Computed values

FeGe<sub>2</sub> (iron digermanide) (I4/mcm), (312)-oriented surface by r2SCAN meta-GGA -> surface energy σ 1.23 J/m²
CrMnB<sub>2</sub> (Amm2), (001)-oriented surface by r2SCAN meta-GGA -> surface energy σ 2.60 J/m²
MgAlH5 (C2221), (021) surface by r2SCAN meta-GGA -> surface energy σ 0.62 J/m²
Sc4IrAl3 (Pmmm), (010) surface by r2SCAN meta-GGA -> surface energy σ 1.37 J/m²
Ca3InN (Pm-3m), (221) surface by r2SCAN meta-GGA -> surface energy σ 0.84 J/m²
TiSn9O20 (C2/m), (11-1) surface by r2SCAN meta-GGA -> surface energy σ 1.40 J/m²
Ba<sub>7</sub>SrTi<sub>8</sub>O<sub>24</sub> (I4mm), (211)-oriented surface by r²SCAN+U -> surface energy σ 1.11 J/m²
CeRh<sub>2</sub>B<sub>2</sub>C (I4/mmm), (110)-oriented surface by r2SCAN meta-GGA -> surface energy σ 1.87 J/m²
monoclinic germanium arsenide, (20-1)-oriented surface by r²SCAN+rVV10 -> surface energy σ 0.17 J/m²
BaB4S7 (Pmn21), (110) surface by r2SCAN meta-GGA -> surface energy σ 0.43 J/m²
BaCdS2 (Pnma), (102) surface by r2SCAN meta-GGA -> surface energy σ 0.55 J/m²
Ta2V3B6 (Cmmm), (131) surface by r2SCAN meta-GGA -> surface energy σ 3.02 J/m²
MgBeSi2P4 (I-4), (102) surface by r²SCAN+rVV10 -> surface energy σ 1.12 J/m²
Sr<sub>3</sub>Ir<sub>2</sub>O<sub>7</sub> (P2/c), (100)-oriented surface by r2SCAN meta-GGA -> surface energy σ 0.64 J/m²
montebrasite (LiAl(PO<sub>4</sub>)(OH)), (110)-oriented surface by r2SCAN meta-GGA -> surface energy σ 0.83 J/m²
AgHg<sub>2</sub>GaSe<sub>4</sub> (I-42m), (101)-oriented surface by r2SCAN meta-GGA (remark: perhaps lowered by a distortion) -> surface energy σ 0.23 J/m²